DFT results

## Al-doped polar orthorhombic HfO$_2$ (Pca2₁) with Al on 12.5% of cation sites and charge-compensating vacancies on 3.12% of O sites, (001) film with ε$_{xx}$ = ε$_{yy}$ = -2% in the film plane, one Hf$_{28}$Al$_4$O$_{62}$ SQS supercell, homogeneous reversal via space group Pbcm, O atoms traversing the cation planes
r²SCAN results
remark: not checked against measurements; a more distorted form of the stress-free polar phase is lower
polarization switching barrier: 178.1 meV per formula unit
ΔE between final and initial polarization states, E$_{final}$ − E$_{initial}$, with dopants kept on their original sites: 14.2 meV per formula unit
P$_{sp}$ (half the switching charge along c): 84.1 μC cm⁻²

## Hf-doped wurtzite Al$_{0.75}$Sc$_{0.25}$N with Hf on 6.25% of cation sites and charge-compensating vacancies on 2.08% of cation sites, (0001) film, -2% biaxial strain, Al$_{32}$Sc$_{12}$Hf$_3$N$_{48}$ SQS cell, homogeneous polarization switching via the h-BN-like structure
LDA results
remark: not checked against measurements
polarization switching barrier: 274.6 meV per formula unit
ΔE between final and initial polarization states, E$_{final}$ − E$_{initial}$, with dopants kept on their original sites: 9.1 meV per formula unit
P$_{sp}$ (half the switching charge along c): 114.5 μC cm⁻²

## zinc- and zirconium-codoped wurtzite AlN, with 16.7% and 16.7% of cation sites occupied, respectively, (0001) film, +1% biaxial strain, Al$_{32}$Zn$_8$Zr$_8$N$_{48}$ SQS cell, homogeneous polarization switching via the h-BN-like structure
PBEsol results
remark: not checked against measurements
polarization switching barrier: 220.1 meV per formula unit
ΔE between final and initial polarization states, E$_{final}$ − E$_{initial}$, with dopants kept on their original sites: -7.6 meV per formula unit
P$_{sp}$ (half the switching charge along c): 111.8 μC cm⁻²

## magnesium- and germanium-codoped wurtzite AlN, with 25% and 25% of cation sites occupied, respectively, stress-free, one Al$_{24}$Mg$_{12}$Ge$_{12}$N$_{48}$ SQS, most favourable unconstrained ferroelectric reversal path identified in a cell of 48 f.u.
PBEsol results
remark: not checked against measurements
polarization switching barrier: 89.5 meV per formula unit

## magnesium- and zirconium-codoped wurtzite GaN, with 8.33% and 8.33% of cation sites occupied, respectively, (0001) film, -2% biaxial strain, Ga$_{40}$Mg$_4$Zr$_4$N$_{48}$ SQS cell, homogeneous polarization switching via the h-BN-like structure
r²SCAN results
remark: not checked against measurements
polarization switching barrier: 530.5 meV per formula unit
ΔE between final and initial polarization states, E$_{final}$ − E$_{initial}$, with dopants kept on their original sites: 4.0 meV per formula unit
P$_{sp}$ (half the switching charge along c): 134.5 μC cm⁻²

## polar orthorhombic ZrO$_2$ (space group 29) with a cation-site Ce fraction of 12.5%, (111) epitaxial film, biaxial strain of -2%, alloy modelled by one Zr$_{28}$Ce$_4$O$_{64}$ SQS, spatially uniform switching where the spacer layers turn polar and the polar layers turn into spacers
HSE06 on r2SCAN+rVV10 geometries results
remark: not checked against measurements
polarization switching barrier: 11.0 meV per formula unit

## wurtzite AlN with Mg on 16.7% of the cation sites and Ti on 16.7% of the cation sites, (0001) film at +2% biaxial strain, one quasi-random Al32Mg8Ti8N48 cell, lowest unconstrained path found for polarization reversal in 48 formula units
LDA results
remark: not checked against measurements
polarization switching barrier: 58.5 meV per formula unit

## wurtzite-type ZnO with calcium substituted on 25% of the cation sites, (0001) film under +2% biaxial strain, one quasirandom Zn$_{36}$Ca$_{12}$O$_{48}$ supercell, lowest of the unconstrained polarization-reversal paths found, 48 f.u. reversed
r²SCAN results
remark: not checked against measurements
polarization switching barrier: 33.2 meV per formula unit

## polar orthorhombic (Pca21) HfO2 with Sc on 6.25% of the cation sites and Mo on 3.12% of the cation sites, stress-free, one quasi-random Hf29Sc2MoO64 cell, uniform polarization reversal through the tetragonal structure
r²SCAN results
remark: not checked against measurements
polarization switching barrier: 66.9 meV per formula unit
ΔE between final and initial polarization states, E$_{final}$ − E$_{initial}$, with dopants kept on their original sites: -1.7 meV per formula unit
P$_{sp}$ (half the switching charge along c): 51.6 μC cm⁻²

## Er-doped polar orthorhombic Hf$_{0.5}$Zr$_{0.5}$O$_2$ (Pca2₁) with Er on 6.25% of cation sites and charge-compensating vacancies on 1.56% of O sites, (111) film under +2% biaxial strain, one quasirandom Hf$_{15}$Zr$_{15}$Er$_2$O$_{63}$ supercell, lowest of the unconstrained polarization-reversal paths found, 32 f.u. reversed
PBEsol results
remark: not checked against measurements
polarization switching barrier: 18.8 meV per formula unit

## polar orthorhombic (Pca21) ZrO2 with La on 6.25% of the cation sites and compensating vacancies on 1.56% of the O sites, (001) film at -2% biaxial strain, one quasi-random Zr30La2O63 cell, uniform polarization reversal with oxygen crossing the cation planes, through Pbcm
r2SCAN+rVV10 results
remark: not checked against measurements
polarization switching barrier: 115.6 meV per formula unit
ΔE between final and initial polarization states, E$_{final}$ − E$_{initial}$, with dopants kept on their original sites: 4.9 meV per formula unit
P$_{sp}$ (half the switching charge along c): 63.5 μC cm⁻²

## polar orthorhombic (Pca21) Hf0.5Zr0.5O2 with Gd on 6.25% of the cation sites and compensating vacancies on 1.56% of the O sites, (001) film at +2% biaxial strain, one quasi-random Hf15Zr15Gd2O63 cell, uniform polarization reversal with the polar and spacer layers swapping roles
LDA results
remark: not checked against measurements; probably an upper bound
polarization switching barrier: 26.3 meV per formula unit

## ZrO$_2$ (polar orthorhombic, No. 29) doped with Al on 6.25% of cation sites and H on 3.12% of anion sites, cell relaxed to zero stress, single Zr$_{30}$Al$_2$O$_{62}$H$_2$ SQS, all units switched together via the tetragonal structure
r²SCAN results
remark: not checked against measurements
polarization switching barrier: 42.0 meV per formula unit
ΔE between final and initial polarization states, E$_{final}$ − E$_{initial}$, with dopants kept on their original sites: 34.3 meV per formula unit
P$_{sp}$ (half the switching charge along c): 45.8 μC cm⁻²

## Be-doped polar orthorhombic ZrO$_2$ (Pca2₁) with Be on 3.12% of cation sites and charge-compensating vacancies on 1.56% of O sites, (001) film with ε$_{xx}$ = ε$_{yy}$ = 0% in the film plane, one Zr$_{31}$BeO$_{63}$ SQS supercell, homogeneous reversal via space group Pbcm, O atoms traversing the cation planes
PBEsol results
remark: not checked against measurements
polarization switching barrier: 141.0 meV per formula unit
ΔE between final and initial polarization states, E$_{final}$ − E$_{initial}$, with dopants kept on their original sites: 12.1 meV per formula unit
P$_{sp}$ (half the switching charge along c): 71.2 μC cm⁻²

## polar orthorhombic HfO$_2$ (space group Pca2_1) with 6.25% of the cations replaced by Ba and 6.25% by Mo, cell relaxed to zero stress, single Hf$_{28}$Ba$_2$Mo$_2$O$_{64}$ SQS, all units switched together via the tetragonal structure
HSE06 on r2SCAN+rVV10 geometries results
remark: not checked against measurements; the tetragonal structure is distorted
polarization switching barrier: 3.4 meV per formula unit

## magnesium- and germanium-codoped wurtzite AlN, with 16.7% and 16.7% of cation sites occupied, respectively, stress-free, one Al$_{32}$Mg$_8$Ge$_8$N$_{48}$ SQS, most favourable unconstrained ferroelectric reversal path identified in a cell of 48 f.u.
r²SCAN results
remark: not checked against measurements
polarization switching barrier: 78.9 meV per formula unit